First-principles data

At the HSE06 on r2SCAN geometries level, an O atom (bonded to 1 In, 1 Ga and 1 Zn at 1.78 to 2.14 Å) in low-density a-InGaZnO4 (ρ = 4.75 g/cm³) (sample 5, generated by quenching, no defect introduced) (remark: such values missed their lab check; a learned potential made the glass; the sign means little, as η is near 1) shows a ¹⁷O quadrupole coupling constant (C_Q) of 3.88 MHz.